First-principles data

Compound, Space group, Case, Theory, Result
SrMn2Si2, Fmmm, -, optB86b-vdW, density of states within about 0.4 eV of the Fermi level 0.908 states/eV per atom; spin polarisation near the Fermi level -16.41 %
Au1 Hf1 Pd2, "P4/mmm, #123", "neutral Hf-on-Au antisite (HfAu), 32-site supercell", DFT (PBEsol), density of states within about 0.4 eV of the Fermi level 0.424 states/eV per atom
As1 Ba2, "Pnma, #62", "Ge at the As position (GeAs), substituted fraction x = 1/8", OFR2, density of states within about 0.4 eV of the Fermi level 0.750 states/eV per atom
C1 Ge1 Si6, "Pmm2, #25", "As at the Si position (AsSi) (site 1 of 6), substituted fraction x = 1/48", hybrid DFT (HSE06), density of states within about 0.4 eV of the Fermi level 0.077 states/eV per atom